## α-cristobalite SiO2(101) with 4.9 single silanols per nm², reaction O-AlMe(OiPr)* + OH → O-Al(OiPr)(CH2)* + H2O (hydrogen abstraction by a radical; following O-H* + AlMe2(OiPr) → O-AlMe(OiPr)* + CH4; the grafted Al is bonded to one O and one OH of the surface), 1.63 nm² cell
rev-vdW-DF2//r2SCAN+rVV10 results
remark: not checked against measurements; no saddle was found
overall barrier (largest rise from any state to a later one, desorption included): 0.90 eV

## fluorinated (-111) surface of monoclinic HfO2 with 18.3 F atoms per nm², ligand transfer F* + SiH4 → H* + SiH3F, which hands H to a top Hf atom (originally bonded to 5 F and 3 O), A = 1.31 nm² per surface cell
ωB97M-V//r2SCAN+rVV10 results
remark: r2SCAN+rVV10 missed its lab check on barriers; the product has a lower form; the starting site has a lower form; the surface is metastable, as it has a lower form
overall barrier (largest rise from any state to a later one, desorption included): 1.31 eV

## diffusion of C toward the bulk at the Si/Ti-terminated Ti5Si3(0001) surface, 2.1 C atoms/nm², from the lowest-energy site within 2.15 Å below the surface to the lowest-energy site at a depth of 2.15–4.3 Å
BEEF-vdW on rescaled rev-vdW-DF2 geometries results
remark: not checked against measurements
overall barrier (without zero-point energy): 3.58 eV

## P in-diffusion at Si-terminated CoSi2(111), P coverage 2.0 atoms/nm², from the most stable surface site to the most stable subsurface site up to 2.58 Å deep
RPBE on rescaled rev-vdW-DF2 geometries results
remark: not checked against measurements; the thin clean slab is slightly more stable with its upper planes slid; the saddle leads to a state with a displaced host atom
overall barrier (without zero-point energy): 3.15 eV

## outward diffusion of B at the ferromagnetic Ni(111) surface, 2.1 B atoms/nm², from its most stable site up to 2.15 Å deep to that on the surface
BEEF-vdW on rescaled rev-vdW-DF2 geometries results
remark: not checked against measurements
overall barrier (without zero-point energy): 1.48 eV

## O out-diffusion at the Al/Ru-terminated RuAl(110) surface, O coverage 5.3 atoms/nm² (4 per cell), most weakly bound atom moving from its most stable subsurface site (depth ≤ 2.15 Å) to its most stable surface site, the rest staying adsorbed
BEEF-vdW on rescaled rev-vdW-DF2 geometries results
remark: not checked against measurements
overall barrier (without zero-point energy): 0.03 eV

## LiF(100), ligand transfer F* + HI → I* + HF, which hands I to a top Li atom (originally bonded to 5 F), 1.18 nm² cell
HSE06-D3(BJ)//r2SCAN+rVV10 results
remark: r2SCAN+rVV10 missed its lab check on barriers; a higher saddle may lie on the way; no saddle was found; the ligand ends on another atom
overall barrier (largest rise from any state to a later one, desorption included): 0.50 eV

## amorphous Si2N2O surface bearing 1.7 NH2 groups, 3.4 OH groups and 3.4 NH groups per square nanometer, etch step (*N)(*O)2Si(OH) + H2O(g) + H2O(g) → (*N)(*O)Si(OH)2 + *OH + H2O(g) (H2O breaking the Si-O back bond, with a second H2O as the proton's relay), Si site with initial Si-O bond lengths of 1.62, 1.63 and 1.63 Å and Si-N of 1.71 Å, cleavage of the 1.63 Å bond, 1.18 nm² surface cell
HSE06-D3(BJ)//r2SCAN+rVV10 results
remark: r2SCAN+rVV10 missed its lab check on barriers; a better way to the gas may need less; its edge-sharing tetrahedra may be unusually reactive; one patch of a glass that a learned potential made; one site of one small amorphous model; the surface is metastable, as it has a lower form
overall barrier (largest rise from any state to a later one, desorption included): 1.63 eV

## outward N diffusion at Ru(10-11), N areal density 1.5 nm⁻², from the energetically preferred site 2.15–4.3 Å below the surface to that in the top 2.15 Å
BEEF-vdW on rescaled rev-vdW-DF2 geometries results
remark: the same calculation in rev-vdW-DF2 missed its lab check
overall barrier (without zero-point energy): 1.08 eV

## bulkward diffusion of O at δ-Ni2Si(100) (Ni termination), b<a<c, 1.9 O/nm², from the preferred site on the surface down to the preferred site no deeper than 2.15 Å
RPBE on rescaled rev-vdW-DF2 geometries results
remark: not checked against measurements
overall barrier (without zero-point energy): 2.76 eV

## outward diffusion of N at the Si/Ti-terminated TiSi(210) surface, axes b < c < a, the most weakly bound atom of an adsorbed layer of 5.1 N atoms/nm² (5 per cell), with the others left on the surface, from its most stable site up to 2.15 Å deep to that on the surface
r2SCAN+rVV10 on rescaled rev-vdW-DF2 geometries results
remark: not checked against measurements
overall barrier (without zero-point energy): 0.86 eV

## W(110) with 0.9 F per nm² on its terrace, etch step *WOF + *F → WOF2(g) (the W is an adatom, and takes F from the terrace), 1.13 nm² cell
rev-vdW-DF2//r2SCAN+rVV10 results
remark: not checked against measurements; a higher saddle may lie on the way; a structure isn't fully relaxed; its electronic state is in doubt; the open-shell product is less sure
overall barrier (largest rise from any state to a later one, desorption included): 4.93 eV

## outward diffusion of F at the Al/Rh-terminated RhAl(110) surface, the most weakly bound atom of an adsorbed layer of 10.6 F atoms/nm² (8 per cell), with the others left on the surface, from its most stable site 2.15 to 4.3 Å deep to that on the surface
BEEF-vdW on rescaled rev-vdW-DF2 geometries results
remark: not checked against measurements; the layer reconstructs the surface, and other reconstructions may be lower; metastable, as a structure with a displaced host atom lies over 1 eV lower
overall barrier (without zero-point energy): 0.24 eV

## inward diffusion of C at the Sc-terminated ScSi(010) surface, axes c < a < b, 1.7 C atoms/nm², from its most stable site up to 2.15 Å deep to that 2.15 to 4.3 Å deep
r2SCAN+rVV10 on rescaled rev-vdW-DF2 geometries results
remark: not checked against measurements; a host atom moved far off its site
overall barrier (without zero-point energy): 1.65 eV

## (110) CuCl, ligand transfer Cl* + BBr3 → Br* + BClBr2, which hands Br to a top Cu atom (originally bonded to 3 Cl), A = 1.60 nm² per surface cell
ωB97M-V//r2SCAN+rVV10 results
remark: r2SCAN+rVV10 missed its lab check on barriers; includes a rearrangement after desorption; the ligand ends on another atom; the whole slab distorted, so it may not be the real surface
overall barrier (largest rise from any state to a later one, desorption included): 0.78 eV

## outward diffusion of O at the Si-terminated C49-TiSi2(021) surface, axes a < c < b, 1.2 O atoms/nm², from its most stable site 2.37 to 4.73 Å deep to that up to 2.37 Å deep
r2SCAN+rVV10 on rescaled rev-vdW-DF2 geometries results
remark: not checked against measurements; the real surface would probably be partly covered by its own adatoms
overall barrier (without zero-point energy): 0.46 eV

## B diffusion into the Si-terminated MnP-type RhSi(011) surface, axes b < a < c, 1.3 B atoms/nm², from its most stable site up to 2.15 Å deep to that 2.15 to 4.3 Å deep
r2SCAN+rVV10 on rescaled rev-vdW-DF2 geometries results
remark: not checked against measurements; metastable, as a structure with a displaced host atom lies lower
overall barrier (without zero-point energy): 1.43 eV